Calculated properties

| compound | system | theory | remark | segregation energy from a substitutional site in bulk CuAl2 (negative if bound) [eV] |
|---|---|---|---|---|
| Mn substituting for Al at the metastable Σ5 (310)[001] symmetric tilt grain boundary in θ-CuAl$_{2}$ | one solute per 0.91 nm² of GB, occupying the Al site that is most compressed | r2SCAN | not checked against measurements | -0.21 |